| Formula | Space group | Method | N(E) within ~0.2 eV of E_F [states/eV per atom] | Average Fermi velocity [10⁵ m/s] |
|---|---|---|---|---|
| SnHf₂N | #166 | DFT (r2SCAN) | 0.494 | 5.956 |